| Formula | Symmetry | System | Theory | Remark | Result |
|---|---|---|---|---|---|
| monoclinic Hg₂Zn₄Se₄TeS | Cm, No. 8 | - | HSE06 | - | theoretical band gap 0.70 eV |
| Ti2InAl | P4/mmm | - | PET-OMat-S (machine-learned potential) | - | lowest optical phonon at the zone centre (negative if imaginary) 109.9 cm⁻¹ |
| Ag3TeSe3Br | R3m | - | SCAN | - | mean electron mass 0.19 m_e |
| rhombohedral Ta-Ti-Mn compound Ta₂Ti₃Mn | R3̄m, No. 166 | - | HSEsol | - | density of states within about 0.2 eV of the Fermi level 0.610 states/eV per atom |
| orthorhombic NaKCs₂OI₂ | Immm, No. 71 | - | PBEsol | without LO-TO splitting | top optical phonon 268 cm-1 |
| monoclinic MgCa₂AsClI₂ | Pm, No. 6 | - | LDA | - | theoretical band gap 0.95 eV |
| orthorhombic Ba₈SbAs₃ | Amm2, No. 38 | - | r2SCAN | - | volume 39.6 Å³/atom |
| Ba2YAsO6 | Fm-3m | - | DD-RSH-CAM | - | theoretical smallest direct gap 6.742 eV |
| orthorhombic lead copper oxide PbCu₂O₃ | Cmmm, No. 65 | - | HSE06 | - | elastic Debye temperature 318.5 K |
| cubic hafnium indium nitride Hf₃InN | Pm3̄m, No. 221 | fixed Ti₃InN cell | MACE-MPA-0 (machine-learned potential) | without LO-TO splitting | top optical phonon 567 cm-1 |
| rhombohedral Ga₃InSb₂As₂ | R3m, No. 160 | - | vdW-DF2 | - | volume 31.1 Å³/atom |
| tetragonal Mn-W-V compound MnWV₄ | I4̄m2, No. 119 | - | PBEsol | - | volume 13.4 Å³/atom |